First-principles data

formula  theory  shortest C-C distance [Å]
Σ17 STGB with boundary plane (410) and tilt axis [001] in cubic-diamond C  r²SCAN  1.45